Calculated properties

Calculations on the (110) surface of BN (space group F-43m) (10.3 Å film) with HSE06@PBE yield an electron affinity of 3.60 eV. When BN (cubic, F-43m) is measured, the electron affinity is -0.3 eV. Calculations on the (11-20) surface of wurtzite AlN (space group P63mc) (6.3 Å film) with DFT (PBE) yield an electron affinity of 3.09 eV. Measurements on AlN (wurtzite, P63mc) find an electron affinity of 1.9 eV (298 K). With DFT (PBE), we obtain for the (110) surface of SnGe (space group F-43m) (8.8 Å film, hydrogen-capped) an electron affinity of 4.00 eV. With r2SCAN meta-GGA, we obtain for a (11-20) slab of ordered AlP0.4As0.6 (space group R3m) (4.0 Å thin film) an electron affinity of 3.62 eV. With DFT-LDA, we obtain for the (10-10) surface of Cd3Zn3TeS2Se3 (space group P31m) (6.3 Å film) an electron affinity of 3.85 eV. With r2SCAN meta-GGA, we obtain for a sheet of GeSb2Se2Te2 (space group R3m) (1 layer) (remark: doubtful) an electron affinity of 4.54 eV. Calculations on a (110) slab of B3 zinc oxide (8.1 Å thin film) with HSE06@PBE yield an electron affinity of 4.59 eV. When ZnO (wurtzite, P63mc) is measured, the electron affinity is 4.35 eV. With HSE06 hybrid DFT, we obtain for a nanosheet of MgCl2 (magnesium chloride) (space group Pmma) (1 layer thick) an electron affinity of 2.47 eV.